Calculations on WCl5 on clean β-Ga2O3(010) (coverage 0.73 per nm², intact) with r2SCAN+rVV10 (remark: the surface is metastable, as it has a lower form; at best metastable, as a reacted form is lower in r2SCAN+rVV10; a bond of the surface opens) yield a shortest Cl-Ga bond length between adsorbate and surface of 2.21 Å, a shortest W-O bond length between adsorbate and surface of 1.82 Å and a largest change in W–Cl bond distance upon adsorption of 0.341 Å.